Calculated properties

DFT-PBEsol run on Ti8Mn4BeOs3 (Pm-3m) (remark: doubtful: it includes the strain energy of another functional's geometry) finished: Ti2MnOs–Ti2MnBe mixing energy (Fm-3m endmembers as reference) = 20.33 meV/atom